[GGA-PBEsol] Zr impurity at the fcc-Cu Σ13(320)[001] STGB, 1 solute atom per 0.69 nm² (remark: the same calculation in r2SCAN missed its lab check): lowest segregation energy, referenced to a substitutional site in bulk Cu (negative values favour segregation) = -1.28 eV